Calculated properties

According to r²SCAN on r²SCAN+rVV10 geometries, a surface Rh atom (bonded to 9 Rh, and to C of the adsorbate; level with the adsorbate-free surface's top heavy atom; one of 3 alike) beside reacted GaMe3 (split into CH3Ga (on Rh) and 2 × CH3 (on Rh)) on bare Rh(111) (coverage 1.01 per nm²) (remark: other products may be lower) has an atoms-in-molecules (AIM) charge on Rh in the ground state of 0.04 e, a Bader charge of Rh with the core hole (hole charge included) of -0.07 e and a max–min spread in initial-state Rh 3d5/2 chemical shifts among like atoms of 0.08 eV.